HSE06 hybrid DFT predicts that Mg<sub>Si</sub> in zinc-blende SiC (3C polytype, charge +1, spin 3/2, about Td symmetry, nucleus: C with 3 Si at 1.86 Å and 1 Mg at 2.13 Å, with the most spin, mean of 4 alike) has an A(¹³C) principal value (smallest in magnitude) of -1.96 MHz, a middle principal component of the carbon-13 HFC tensor (ordered by magnitude) of -1.96 MHz, a ¹³C hyperfine principal value A<sub>zz</sub> (largest in magnitude) of 42.3 MHz and a core-polarization contribution to the ¹³C isotropic hyperfine coupling constant of -17.9 MHz.

r²SCAN ΔSCF predicts that a Be<sub>B</sub>-H<sub>i</sub> pair in h-BN (at the measured lattice, charge 0, atom: Be with 3 N at 1.53 to 1.65 Å, part of the defect) (remark: such values missed their lab check, which had only other elements; functionals differ on Be's initial-state shifts) has an initial-state term of ΔE<sub>B</sub>(Be 1s) (reference: Be on the B site, defect charge -1) of 2.17 eV and a final-state screening term in ΔE<sub>B</sub>(Be 1s) relative to Be_B(q = -1) of -0.04 eV.

LAK on r²SCAN geometries predicts that In2O3 (Ia-3) with Ti on 1.56% of the In sites (4.8×10²⁰ cm⁻³) (periodic array of neutral dopants, site beside 6 O, at the undoped r2SCAN lattice, site symmetry 2, no spin-orbit coupling) (remark: not checked against measurements; another form is close in energy, and other methods may prefer it) has a centroid of the Ti d resonance in the conduction band with respect to the VBM of 3.76 eV, an E<sub>min</sub> − E<sub>VBM</sub> for the Ti d level in the conduction band of 3.54 eV, an energy above the valence band edge of the top of the Ti d level in the conduction band of 4.20 eV, a proportion of states occupied in the conduction-band Ti d level of 0.0 % and a proportion of the titanium d level in the conduction band residing on titanium of 68 %.

r²SCAN+rVV10 gives aluminum and tantalum co-doped o-HfO<sub>2</sub> (Pbcn), dopant contents 6.25% Al and 6.25% Ta of cation sites (clamped to the polar phase's (001) plane at 0% biaxial strain, in its own lowest orientation, one quasi-random Hf28Al2Ta2O64 cell) (remark: not checked against measurements) an energy relative to the polar o-phase (Pca2_1) film of 54.0 meV per formula unit.

HISS gives an Y<sub>Al</sub>-V<sub>O</sub> pair in α-Al<sub>2</sub>O<sub>3</sub> (R-3c, no. 167) (net spin 1 μB at charge +3 and 0 μB at charge +2) (remark: this method missed its lab check) a (+3/+2) charge transition level above the VBM of 0.79 eV and a (+3/+2) charge transition level below the CBM of 8.65 eV.

optB86b-vdW predicts that InSe (4 layers, AbbA BccB AbbA BccB stacking from the bottom up) (sites lettered from the bottom, anions in capitals) (remark: not checked against measurements; sensitive to the choice of valence shells) has an interlayer binding energy per van der Waals gap of 18.83 meV/Å².

r²SCAN+rVV10 predicts that an unsupported 6-cation-layer slab model of the rutile (P42/mnm) TiO<sub>2</sub> (110) surface (2×1 cell, bare, doped with 2 Al for Ti and 1 O vacancy per 38 Å² cell, dopants in the middle layers) (remark: not checked against measurements; the k-mesh can miss a band edge) has a depth of the valence band maximum below the higher of the two surface vacuum levels of 7.69 eV, a depth of the valence band maximum below the lower of the two surface vacuum levels of 7.35 eV, an E<sub>EA</sub> on the high-vacuum-level side of the film of 5.72 eV, an electron affinity E<sub>ea</sub> of the termination with the lower vacuum energy of 5.37 eV and a calculated bandgap (counting any surface states) of 1.98 eV.

harmonic transition-state theory on r²SCAN+rVV10//rev-vdW-DF2 predicts that the reaction Ni(dmap)2* → Ni(dmap)* + dmap* on Al/Ni-terminated NiAl(110) precovered with 1.8 CH3CH(CH2)CH3 per nm² (1.64 nm² cell, dmap: 1-dimethylamino-2-propoxide) (remark: the same calculation in rev-vdW-DF2 missed its lab check on clean surfaces' barriers; the path may rise further; only an estimate, as no saddle converged; may be too fast, as any rise to the separated fragments isn't counted; DFT didn't follow the whole path) has a decadic logarithm of the forward rate coefficient in s⁻¹ at 200 °C of 11.3, a decadic logarithm of the forward rate coefficient in s⁻¹ at 300 °C of 11.7 and a decadic logarithm of the forward rate coefficient in s⁻¹ at 400 °C of 11.9.

HISS predicts that interstitial H near the interface of ZrO2/SiO2 on Si(001) (0.7 Å into the amorphous SiO2 from interface 1, the upper (001) face of Si against SiO2, bonded to 2 Si at charge +1, bonded to 1 Zr at charge -1) (remark: one site in one model; one charge is only metastable; its rebonding leaves an atom further out short of a bond; its depth differs with its charge; the same calculation in HSE06 missed its lab check) has a (0/-1) charge transition level above the Si VBM of -0.34 eV.

GGA-PBEsol predicts that the [1-100] symmetric tilt grain boundary with (11-21) boundary plane in hcp Ti (pulled along its normal at 0 K with the lateral lattice held, 36-site bicrystal 5.1 Å across at its narrowest with boundaries 13 Å apart, 450 eV cutoff, strain counted from the clean bicrystal's length, tension positive) (remark: a lower structure of the boundary may exist; the cell's two boundaries interact; not fully relaxed) has a normal stress σ<sub>n</sub> (ε = 36%) of 12.9 GPa.

r²SCAN+rVV10 gives vacancy-compensated Si-doped Zn<sub>0.67</sub>Mg<sub>0.33</sub>O in the layered hexagonal phase, kept flat, with 2.08% Si and 2.08% vacancies per cation site (stress-free, one quasi-random Zn30Mg16SiO48 cell) (remark: not checked against measurements) a unit-cell edge length a of 3.441 Å and a lattice constant c of 4.313 Å.

PBEsol ΔSCF on r²SCAN+rVV10 geometries predicts that a C atom (bonded to H and 2 C, and to Mo of the surface) of intact adsorbed (benzene)(1,3-cyclohexadiene)ruthenium on Mo(110)-(2×1)-O (θ = 1/2, 3-fold hollow sites) (coverage 0.89 per nm²) (remark: not checked against measurements; partly dissociated, with a bond stretched by over 18%; at best metastable, as a reacted form is lower) has a core-level C 1s binding-energy shift (relative to C bonded to H, 2 C and Ru in gaseous Ru(C6H6)(chd), a mean over 6 such atoms, after adding the adsorbate-free surface's work function) of -1.17 eV.

rev-vdW-DF2 gives the decomposition of adsorbed MoF<sub>3</sub> to adsorbed MoF<sub>2</sub> and adsorbed F on the silicon-terminated (10-11) face of hexagonal MoSi<sub>2</sub> (remark: the saddle has no imaginary mode on a rigid slab; the path may not begin at the reactant's pose) a net QTAIM charge on the adsorbate in the transition state of -1.40 e.

BEEF-vdW on rescaled rev-vdW-DF2 geometries predicts that Sc in place of one Co atom 3.0 Å below the Co/Si-terminated CoSi(100) surface (remark: the same calculation in rev-vdW-DF2 missed its lab check on pure metals) has an impurity segregation energy, E(this site) − E(same site type 4.3 Å deep) of -0.76 eV.

r2SCAN meta-GGA gives an As<sub>Ga</sub>-S<sub>As</sub> pair in ZB GaAs (charge +1, atom: As with 3 As at 2.48 to 2.49 Å and 1 S at 3.05 Å, part of the defect) a ground-state q<sub>Bader</sub>(As) of 0.17 e and a change in As Bader charge relative to the perfect crystal of 0.84 e.

LAK on r²SCAN geometries gives an O atom (bonded to 2 In and 1 Zn at 2.00 to 2.20 Å) in amorphous 5:1:3 indium-gallium-zinc oxide (defect-free, quenched sample 6) (remark: such values missed their lab check; a learned potential made the glass) a ¹⁷O QCC (C_Q) of 2.89 MHz.

HSE06 hybrid DFT predicts that C on Si's site next to Ti on Si's site in β-Si3N4 (P63/m) (net spin 0 μB at charge -2 and 1 μB at charge -3, in a metastable form at charge -3) (remark: the spin is unsure; such barriers missed their lab check, and real ones can be far lower) has a classical activation energy for electron capture at charge -2, from the CC diagram of 0.00 eV and an electron capture barrier from Marcus theory (initial charge state -2) of 0.00 eV.

optB88-vdW//rev-vdW-DF2 gives the reaction Rh(EtCp)(chd)* → Rh(cyclo[C(CHCH3)CHCHCHCH])(chd)* + H* on Rh(211) precovered with 11.2 H per nm² (1.78 nm² cell, chd: 1,3-cyclohexadiene) (remark: the same calculation in rev-vdW-DF2 missed its lab check on clean surfaces' barriers; it binds differently on the clean surface) a coverage-induced shift of the transition-state energy from its clean-surface value, both relative to the gas phase of 0.69 eV.

rev-vdW-DF2 predicts that an ordered monolayer of the amine C8H19N (R-NH2 → RNH2*, R = octyl) on bare Ir(111) (3.93 molecules per nm², 1 per cell) (remark: not checked against measurements; a thicker slab probably binds a little more strongly) has a monolayer formation energy per molecule from the uncoated substrate and the vapor (negative values favorable) of -1.79 eV and a grafting energy per unit area from the vapour onto the ungrafted surface (negative = favourable) of -7.0 eV/nm².

ωB97M-V/SMD//B3LYP-D4 predicts that In(OH)<sub>2</sub>(H<sub>2</sub>O)–NHIn(OH)<sub>2</sub>(H<sub>2</sub>O) + H2O (aqueous In–N cleavage, InN cluster model) (3 further explicit waters, in pure water, hydrolysis) (remark: this method missed its lab check; the change with temperature is unreliable; the metal has fewer neighbors than in many solids, so may react far more easily than its film; the metal may hold too few waters; ωB97M-V's barriers on metals are below measured ones; forms with a further bridge, which can be much lower, were left out) has an overall free-energy barrier ΔG‡ (80 °C, largest climb from the reactants or any earlier minimum) of 57.6 kJ mol⁻¹, a log10(k<sub>Eyring</sub>/s⁻¹) per bond at 80 °C in pure water of 4.4 and an overall free-energy barrier ΔG‡ (160 °C, largest climb from the reactants or any earlier minimum) of 59.6 kJ mol⁻¹.

HISS predicts that B on Be's site in wurtzite BeO (P63mc) (net spin 0 μB at charge -3 and 1 μB at charge -4, in a metastable form at charge -3) (remark: the same atoms are lower as another defect; an unsure charge correction; such barriers missed their lab check, and real ones can be far lower) has a classical activation energy for electron capture at charge -3, from the CC diagram of 0.01 eV and an electron capture barrier from Marcus theory (initial charge state -3) of 0.00 eV.

rev-vdW-DF2 gives the reaction OH* → H* + O* on Ni-terminated δ-Ni2Si(100) (axes b < a < c) precovered with 13.4 Si per nm² (1.05 nm² cell) (remark: this method missed its lab check on clean surfaces' barriers; the barrier may be too high, as the path starts above the reactants' lowest state) a coverage-induced shift of the transition-state energy from its clean-surface value, both relative to the gas phase of -1.04 eV.

RPBE//r²SCAN+rVV10 gives the etch step SF4(g) → F (on 1 Ti) + SF3 (on 1 O), with the surface's Ti-O parted (SF4 breaking its S-F bond) on pristine (001) facet of anatase TiO<sub>2</sub> (1.28 nm² cell) (remark: not checked against measurements; the surface is metastable, as it has a lower form) a reaction energy ΔE<sub>r</sub> from the isolated reactants to the product of -1.47 eV.

r²SCAN+rVV10 gives the band of the Hf-Cl stretch of Cl bonded to Hf (mixed with the motion of the slab's own bonds; 3 modes per cell) at the reacting site after the step Al-O-H* + HfCl4 → Al-O-HfCl3* + HCl (earlier: AlMe3 monomer binds at O-H and loses Me as CH4, then H2O replaces the grafted group's Me with OH, releasing CH4 (twice)) on low-cristobalite SiO<sub>2</sub>(101) (single-silanol coverage: 4.9 nm⁻²) (1.6 nm² cell) (remark: the product may have lower forms; less sure, as it couples to atoms that were held) a proportion of the band due to the named motion of 57 %.